DFT results

the reaction Ru(C6H6)(chd)* → Ru(C6H6)* + chd* on Ru(10-15) precovered with 11.8 H per nm² (1.69 nm² cell, chd: 1,3-cyclohexadiene) was studied in harmonic transition-state theory on RPBE//rev-vdW-DF2 (remark: an adsorbate's ring lies on the surface, and has nearly left its metal; DFT didn't follow the whole path; may be too fast, as any rise to the separated fragments isn't counted; the reactant is unbound in this method, so this means little), where its log10 k_fwd (s⁻¹) at 200 °C equals 7.8, its log10 k_fwd (s⁻¹) at 300 °C equals 8.8 and its log10 k_fwd (s⁻¹) at 400 °C equals 9.6. Within r²SCAN+rVV10//rev-vdW-DF2, HF adsorbed on Si-terminated IrSi(011) (axes b < a < c) precovered with 5.1 F per nm² (1.57 nm² cell) (remark: the same calculation in rev-vdW-DF2 missed its lab check on clean surfaces) is found to have an adsorption energy ΔE_ads (exothermic negative) of -0.39 eV and a change in adsorbate binding energy from the clean surface (positive = weakened, negative = strengthened) of 0.00 eV.